Computed values

Si(110), with one H on each top Si atom, etch step (*Si)(*SiH)2SiF + HF(g) + HF(g) → (*Si)(*SiH)SiF2 + *SiH2 + HF(g) (HF breaking the Si-Si chain bond, with a second HF as the proton's relay), 1.25 nm² cell by transition-state theory on RPBE//r2SCAN+rVV10 (remark: r2SCAN+rVV10 missed its lab check on barriers; a lower path may exist) -> log10 of the rate constant in s⁻¹ for passage from the adsorbed state through the TS at 25 °C -24.6, log10 of the rate constant in s⁻¹ for passage from the adsorbed state through the TS at 250 °C -9.2